Computed values

AlAs₆GaIn₄ [P3m1, #156] by LDA => cell length a 4.164 Å, lattice parameter c 20.44 Å
VSiGe [F222] by GGA-PBEsol => cell length a 4.631 Å, lattice constant b 8.154 Å, lattice parameter c 8.485 Å, mass density 6.287 g/cm^3, average distance from each atom to its closest neighbor 2.503 Å, average distance from V to its 10 nearest neighbors 2.625 Å
ordered Sc₀.₅Al₀.₅N [P3m1, #156], substitutional silicon on the aluminum site (site 2 of 3), 16.7% Si substitution by GGA-PBEsol => cell length a 3.305 Å, lattice parameter c 15.50 Å, average distance from the dopant site to its 4 nearest neighbors 1.904 Å, change in cell volume per atom -0.144 %
ordered Al₀.₇₅Ga₀.₂₅N [P3m1, #156] by GGA-PBE => cell length a 3.150 Å, lattice parameter c 20.32 Å